Within r2SCAN, Mg2VO4 (space group I41/amd) is found to have a formation energy of -2.81 eV/atom.
mawbyite (PbFe2(AsO4)2(OH)2) was studied in r2SCAN+U, where its formation energy equals -1.49 eV/atom.
rhombohedral strontium neptunium oxide (Sr3NpO6) (space group R-3) was studied in r2SCAN, where its formation energy equals -3.26 eV/atom. When Sr3NpO6 (phase not stated) is measured, the formation enthalpy is -3125.8 kJ/mol (single crystal, 298 K).
Within r2SCAN, tetragonal MoSi2 is found to have a formation energy of -0.47 eV/atom. In the lab, it shows a formation enthalpy of -131.9 kJ/mol, or -0.4557 eV/atom (tetragonal).
orthorhombic praseodymium chromium boride (PrCrB4) (space group Pbam) was studied in r2SCAN, where its formation energy equals -0.54 eV/atom.
Cd3ZnTe4 (space group I-42m) was studied in r2SCAN+rVV10, where its formation energy equals -0.52 eV/atom.
Within PBEsol, Cu2MnSn (space group Fm-3m) is found to have a formation energy of 0.14 eV/atom.
trigonal SiAs4Te7 (space group P-3m1) was studied in r2SCAN, where its formation energy equals 0.06 eV/atom.